Simulation summary

| Compound | Symmetry | Case | Functional | Remark | Harmonic average of the effective mass of holes over crystal directions [m₀] |
|---|---|---|---|---|---|
| HfZrTi2S8 | Pm | - | GGA-PBEsol | doubtful | 0.435 |
| Ca3PH3 | Pm-3m, cubic | - | GGA-PBEsol | - | 1.716 |
| ordered AgCl0.6Br0.4 | Immm, orthorhombic | - | GGA-PBE | doubtful | 0.611 |
| Sr2HfTiO6 (strontium hafnium titanium oxide) | Amm2, orthorhombic | - | GLLB-SC | doubtful | 1.689 |
| dimagnesium carbide | Fm-3m, cubic | -1.2% strain applied along the [001] axis | r2SCAN+D4 | doubtful | 0.474 |
| ordered Cd0.5Mg0.5Se | P3m1, trigonal | - | GGA-PBEsol | - | 0.344 |
| Li6NbAsO8 | P2, monoclinic | +3% strain along [010], no Poisson relaxation | RPBE | doubtful | 1.998 |
| Sb4S3Se3 | P2/m | - | r2SCAN+rVV10 | - | 0.440 |
| MoSSe | P-6m2, hexagonal | - | LDA | - | 0.787 |
| calcium hydride iodide | - | 2D form, using the CaHBr cell parameters | GGA-PBE | - | 0.503 |
| GeSi2O6 | C2, monoclinic | (001) in-plane biaxial strain of -0.5% | GGA-PBEsol | doubtful | 3.416 |
| RbBe2BO3F2 | R32, rhombohedral | using the CsBe2BO3F2 cell parameters | GGA-PBEsol | - | 2.358 |